Computed values

Within transition-state theory on HSE06-D3(BJ)//r2SCAN+rVV10, the reaction [C2H3O2]* + HfCl4 → Cl* + [C2H3O2]HfCl3* at a full inhibitor layer of acetic acid (bound by AcOH + OH* → C2H3O2* + H2O; 6.7 per nm²), less one molecule per cell, on amorphous HfO₂ with 6.7×10¹⁴ OH/cm² (in-plane cell area 1.19 nm², pressure of the gas 10 Pa) (remark: not checked against measurements; an unconfirmed saddle; in the adsorbed product the ligand only bridges to the surface; one patch of a glass that a learned potential made; with estimated vibrations) is found to have a log10 of the reverse rate constant in s⁻¹ (250 °C) of 1.0. Within transition-state theory on optB88-vdW//r2SCAN+rVV10, the reaction RuCp2 → Ru(C5H5)* + C5H5* (RuCp2 = bis(cyclopentadienyl)ruthenium) on clean (110) surface of tungsten (in-plane cell area 1.13 nm², pressure of the gas 10 Pa) (remark: r2SCAN+rVV10 missed its lab check on sticking probabilities; a higher saddle may lie on the way; crowded by its periodic images) is found to have a log10 of the reverse rate constant in s⁻¹ (250 °C) of 0.3 and a log10 of the reaction probability per collision (250 °C) of 0.0. Within transition-state theory on r2SCAN+rVV10, the reaction O-H* + MoCl5 → O-MoCl4* + HCl at a full inhibitor layer of acetylacetone (enol) (bound by Hacac + OH* → C5H7O2* + H2O; 3.6 per nm²), less one molecule per cell, on amorphous Al₂O₃ with 7.2×10¹⁴ OH/cm² (in-plane cell area 1.11 nm², pressure of the gas 10 Pa) (remark: not checked against measurements; a product has no bond to the surface, and might desorb; a surface atom is drawn up, over an unknown barrier; from a constrained structure, not a true saddle; one patch of a glass that a learned potential made; the slab has a lower form; the top may be a constrained point on the way into the layer; with estimated vibrations) is found to have a log10 of the reverse rate constant in s⁻¹ (400 °C) of 0.4. The reaction HfCp(NMe2)3 → C11H22HfN3* + H* (by C-H scission; HfCp(NMe2)3 = (cyclopentadienyl)tris(dimethylamido)hafnium) at a full inhibitor layer of 1,3-dimethylimidazol-2-ylidene (bound by IMe → C5H7N2* + ½ H2; 3.4 per nm²), less one molecule per cell, on bare Cu(111) (1.48 nm² cell, gas at 10 Pa) was studied in transition-state theory on r2SCAN+rVV10 (remark: not checked against measurements; a higher saddle may lie on the way; a product has no bond to the surface, and might desorb; an unconfirmed saddle; the inhibitors move aside, over an unknown barrier; with estimated vibrations), where its log10 of the reverse rate constant in s⁻¹ (250 °C) equals 8.6. The reaction HfCl4 → HfCl3* + Cl* at a full inhibitor layer of butanal (bound by butanal → C4H7O* + H*; 3.8 per nm²), less one molecule per cell, on clean C54-TiSi₂(001) (in-plane cell area 1.57 nm², pressure of the gas 10 Pa) was studied in transition-state theory on optB88-vdW//r2SCAN+rVV10 (remark: not checked against measurements; other bonds change too; the inhibitors move aside, over an unknown barrier; the slab has a lower form; with estimated vibrations), where its log10 of the reverse rate constant in s⁻¹ (250 °C) equals 12.5 and its log10 of the forward rate per site in s⁻¹, ignoring the reverse reaction (250 °C) equals 4.1. Within transition-state theory on rev-vdW-DF2//r2SCAN+rVV10, the reaction O-H* + Hf(NMe2)4 → O-Hf(NMe2)3* + HNMe2 (Hf(NMe2)4 = tetrakis(dimethylamido)hafnium) on amorphous RuO₂ film on Ru(0001) bearing 3.8 OH/nm² (model of the native oxide on Ru) (in-plane cell area 1.57 nm², pressure of the gas 10 Pa) (remark: this method missed its lab check on sticking probabilities; its electronic state is in doubt; one patch of a glass that a learned potential made) is found to have a log10 of the reverse rate constant in s⁻¹ (250 °C) of 10.7 and a log10 of the reaction probability per collision (250 °C) of 0.0. The reaction [C4H9O3P]H* + MoO2Cl2 → [C4H9O3P]MoO2Cl* + HCl at a full inhibitor layer of butylphosphonic acid (bound by BuPO3H2 + OH* → PC4H10O3* + H2O; 3.4 per nm²) on amorphous SiO₂ with 4.1×10¹⁴ OH/cm² (in-plane cell area 1.45 nm², pressure of the gas 10 Pa) was studied in transition-state theory on rev-vdW-DF2//r2SCAN+rVV10 (remark: not checked against measurements; a chelated product may be lower; one patch of a glass that a learned potential made; the slab has a lower form; with estimated vibrations), where its log10 of the reverse rate constant in s⁻¹ (400 °C) equals 12.3. The reaction HfCp(NMe2)3 → C11H22HfN3* + H* (by C-H scission; HfCp(NMe2)3 = (cyclopentadienyl)tris(dimethylamido)hafnium) at a full inhibitor layer of hexafluoroacetylacetone (enol) (bound by Hhfac → C5HO2F6* + ½ H2; 2.5 per nm²), less one molecule per cell, on clean (0001) surface of ruthenium (in-plane cell area 1.57 nm², pressure of the gas 10 Pa) was studied in transition-state theory on r2SCAN+rVV10 (remark: not checked against measurements; a product has no bond to the surface, and might desorb; with estimated vibrations), where its log10 of the reverse rate constant in s⁻¹ (250 °C) equals 9.1.